DFT results

Q: What does HSE06 give for ordered Ga0.5Al0.375In0.125As0.75P0.25 (No. 8)?
A: The mean P-site bond distance (CN = 4) is 2.414 Å.

Task: estimate the HSE06 result for Al4GaInSb4P2 (No. 8).
Answer: mean P-site bond distance (CN = 4) 2.477 Å

Task: estimate the r2SCAN result for ordered Al0.6In0.4P0.4Sb0.6 (No. 8).
Answer: mean P-site bond distance (CN = 4) 2.507 Å

Q: What does r2SCAN give for Bi2TaPO8 (P2/c)?
A: The mean P-site bond distance (CN = 4) is 1.548 Å.

Q: What does r2SCAN give for ordered In0.375Ga0.5Al0.125P (No. 6)?
A: The mean P-site bond distance (CN = 4) is 2.438 Å.

Q: What does r2SCAN give for ordered Al0.5Ga0.5In3N3P (No. 8)?
A: The mean P-site bond distance (CN = 4) is 2.425 Å.

Task: estimate the HSE06 result for ZrSrSbPO8 (No. 8).
Answer: mean P-site bond distance (CN = 4) 1.542 Å

Q: What does HSE06 give for ordered Ga0.4Al0.6P (No. 8)?
A: The mean P-site bond distance (CN = 4) is 2.367 Å.